Simulation summary

In3GaSe3S (P3m1), at 1 GPa
functional: LDA
cell volume per atom: 25.6 Å^3/atom